{"formula": "Hg2SnSiAs4", "sg": "I-4, no. 82", "xc": "r2SCAN", "width of the hyperbolic energy window [eV]": 0.00, "chroma C*": 5, "CIE 1976 lightness (L*)": 70, "a*": 5, "CIE b*": -2, "flat-surface solar absorptance [%]": 57}
{"formula": "Sc3Pt2In3", "sg": "P-62m, no. 189", "xc": "r2SCAN", "width of the hyperbolic energy window [eV]": 0.00, "chroma C*": 8, "CIE 1976 lightness (L*)": 80, "a*": 0.00, "CIE b*": 8, "plasma energy (minimum over polarisation directions) [eV]": 3.16}
{"formula": "MgTa3Fe8", "sg": "P3m1", "xc": "r2SCAN", "width of the hyperbolic energy window [eV]": 0.00, "chroma C*": 2, "CIE 1976 lightness (L*)": 80, "a*": -1, "CIE b*": 1, "plasma energy (minimum over polarisation directions) [eV]": 2.69}
{"formula": "Heusler Rh2MnGe", "xc": "r2SCAN", "width of the hyperbolic energy window [eV]": 0.00, "chroma C*": 3, "CIE 1976 lightness (L*)": 73, "a*": 0.00, "CIE b*": 3, "plasma energy (minimum over polarisation directions) [eV]": 4.72}
{"formula": "ScTiRu2", "sg": "Fm-3m, no. 225", "xc": "r2SCAN", "width of the hyperbolic energy window [eV]": 0.00, "chroma C*": 2, "CIE 1976 lightness (L*)": 78, "a*": 2, "CIE b*": 0.0, "plasma energy (minimum over polarisation directions) [eV]": 6.22}
{"formula": "ThSn2", "sg": "Cmcm", "xc": "r²SCAN+rVV10", "width of the hyperbolic energy window [eV]": 0.00, "chroma C*": 3, "CIE 1976 lightness (L*)": 78, "a*": 1, "CIE b*": 3, "plasma energy (minimum over polarisation directions) [eV]": 2.24}
{"formula": "MnCoB3", "sg": "Cmcm, no. 63", "xc": "r2SCAN", "width of the hyperbolic energy window [eV]": 0.00, "chroma C*": 5, "CIE 1976 lightness (L*)": 78, "a*": 0.00, "CIE b*": 5, "plasma energy (minimum over polarisation directions) [eV]": 2.41}
{"formula": "Hf5CuPb3", "sg": "P63/mcm, no. 193", "xc": "r2SCAN", "width of the hyperbolic energy window [eV]": 0.00, "chroma C*": 2, "CIE 1976 lightness (L*)": 75, "a*": -2, "CIE b*": 1, "plasma energy (minimum over polarisation directions) [eV]": 1.87}
{"formula": "HfTiN2", "sg": "R-3m, no. 166", "xc": "r2SCAN", "width of the hyperbolic energy window [eV]": 0.00, "chroma C*": 26, "CIE 1976 lightness (L*)": 89, "a*": -2, "CIE b*": 26, "plasma energy (minimum over polarisation directions) [eV]": 6.43}
{"formula": "Fe13Co2", "sg": "C2/m, no. 12", "xc": "r2SCAN", "width of the hyperbolic energy window [eV]": 0.00, "chroma C*": 4, "CIE 1976 lightness (L*)": 78, "a*": 0.00, "CIE b*": 4, "plasma energy (minimum over polarisation directions) [eV]": 5.86}
{"formula": "TaGa2", "sg": "Cmcm", "xc": "r2SCAN", "width of the hyperbolic energy window [eV]": 0.00, "chroma C*": 2, "CIE 1976 lightness (L*)": 74, "a*": 1, "CIE b*": -2, "plasma energy (minimum over polarisation directions) [eV]": 3.70}
{"formula": "SrSc2O2", "sg": "I4/mmm, no. 139", "xc": "r²SCAN+rVV10", "width of the hyperbolic energy window [eV]": 0.19, "chroma C*": 10, "CIE 1976 lightness (L*)": 57, "a*": 7, "CIE b*": 7, "plasma energy (minimum over polarisation directions) [eV]": 1.76}
{"formula": "Sc3Sn7", "sg": "Cmmm, no. 65", "xc": "r2SCAN", "width of the hyperbolic energy window [eV]": 0.00, "chroma C*": 1, "CIE 1976 lightness (L*)": 84, "a*": 0.00, "CIE b*": 1, "plasma energy (minimum over polarisation directions) [eV]": 3.01}
{"formula": "Sc6MgNi2", "sg": "Immm, no. 71", "xc": "r2SCAN", "width of the hyperbolic energy window [eV]": 0.00, "chroma C*": 2, "CIE 1976 lightness (L*)": 77, "a*": 1, "CIE b*": 1, "plasma energy (minimum over polarisation directions) [eV]": 1.34}
{"formula": "Hf5Ge3", "sg": "P63/mcm, no. 193", "xc": "r²SCAN+rVV10", "width of the hyperbolic energy window [eV]": 0.00, "chroma C*": 5, "CIE 1976 lightness (L*)": 77, "a*": -3, "CIE b*": 4, "plasma energy (minimum over polarisation directions) [eV]": 2.61}
{"formula": "Li2Cu2Si", "sg": "R-3m, no. 166", "xc": "r2SCAN", "width of the hyperbolic energy window [eV]": 0.00, "chroma C*": 14, "CIE 1976 lightness (L*)": 72, "a*": 11, "CIE b*": 9, "plasma energy (minimum over polarisation directions) [eV]": 4.73}
{"formula": "In2BiAs", "sg": "I-42d, no. 122", "xc": "r²SCAN+rVV10", "width of the hyperbolic energy window [eV]": 0.00, "chroma C*": 4, "CIE 1976 lightness (L*)": 69, "a*": 3, "CIE b*": 3, "flat-surface solar absorptance [%]": 58}
{"formula": "TlPr4Te3", "sg": "I4/mmm, no. 139", "xc": "r²SCAN+rVV10", "width of the hyperbolic energy window [eV]": 0.00, "chroma C*": 9, "CIE 1976 lightness (L*)": 68, "a*": -1, "CIE b*": 9, "plasma energy (minimum over polarisation directions) [eV]": 2.81}
{"formula": "Sr2Ni", "sg": "C2/m, no. 12", "xc": "r²SCAN+rVV10", "width of the hyperbolic energy window [eV]": 0.00, "chroma C*": 1, "CIE 1976 lightness (L*)": 75, "a*": 0.00, "CIE b*": 1, "plasma energy (minimum over polarisation directions) [eV]": 1.60}
{"formula": "HfTaB2", "sg": "Amm2, no. 38", "xc": "r2SCAN", "width of the hyperbolic energy window [eV]": 0.19, "chroma C*": 7, "CIE 1976 lightness (L*)": 74.9, "a*": 0.00, "CIE b*": 7, "plasma energy (minimum over polarisation directions) [eV]": 3.65}
{"formula": "LaSnBi", "sg": "Cmcm", "xc": "r²SCAN+rVV10", "width of the hyperbolic energy window [eV]": 0.00, "chroma C*": 3, "CIE 1976 lightness (L*)": 74, "a*": 3, "CIE b*": -1, "plasma energy (minimum over polarisation directions) [eV]": 1.85}
{"formula": "Y4Ni2GaGe4", "sg": "C2/m", "xc": "r2SCAN", "width of the hyperbolic energy window [eV]": 0.00, "chroma C*": 4, "CIE 1976 lightness (L*)": 77, "a*": -1, "CIE b*": 4, "plasma energy (minimum over polarisation directions) [eV]": 2.07}
{"formula": "Ho2HgPb3", "sg": "Amm2", "xc": "r2SCAN", "width of the hyperbolic energy window [eV]": 0.00, "chroma C*": 2, "CIE 1976 lightness (L*)": 82, "a*": 0.00, "CIE b*": 2, "plasma energy (minimum over polarisation directions) [eV]": 3.96}
{"formula": "Zr10C9", "sg": "C2/c, no. 15", "xc": "r2SCAN", "width of the hyperbolic energy window [eV]": 0.00, "chroma C*": 3, "CIE 1976 lightness (L*)": 71.8, "a*": 0.00, "CIE b*": 3, "plasma energy (minimum over polarisation directions) [eV]": 2.05}